Calculated properties

HSE06 run on Si, Ge_{Si}–V_{Si}, charge +1, spin 1/2, about Cs symmetry, nucleus: Si with 4 Si at 2.35 to 2.36 Å, 3.84 Å from the atom with the most spin (remark: sensitive to the k-mesh; the isotropic part lacks core polarization) finished: principal ²⁹Si hyperfine value (smallest in size) = -22.2 MHz, principal ²⁹Si hyperfine value (middle in size) = -23.1 MHz, principal ²⁹Si hyperfine value (largest in size) = -37.1 MHz
HSE06 run on 3C-SiC [F-43m], V_{Si}–Hᵢ, 3C polytype, charge -1, spin 1, about C3v symmetry, nucleus: Si with 4 C at 1.88 to 1.89 Å, 4.65 Å from the atom with the most spin, mean of 6 alike (remark: the isotropic part lacks core polarization) finished: principal ²⁹Si hyperfine value (smallest in size) = -0.94 MHz, principal ²⁹Si hyperfine value (middle in size) = -1.03 MHz, principal ²⁹Si hyperfine value (largest in size) = -2.28 MHz
HSE06 run on α-quartz SiO₂ [P3₂21], V_{O}, charge -1, spin 1/2, about C1 symmetry, nucleus: Si with 3 O at 1.67 to 1.70 Å and 1 Si at 2.43 Å, with the most spin (remark: a lower, rearranged state exists; the isotropic part lacks core polarization) finished: principal ²⁹Si hyperfine value (smallest in size) = -622 MHz, principal ²⁹Si hyperfine value (middle in size) = -635 MHz, principal ²⁹Si hyperfine value (largest in size) = -723 MHz